DFT results

When a 2D sheet of SnVSe4 [C2/m] (1 layer) is calculated with PBE+D3(BJ), the mean distance to the nearest neighbour is 2.550 Å, the height between the outermost atoms is 3.167 Å, the lattice constant a is 3.503 Å and the lattice constant b is 6.579 Å.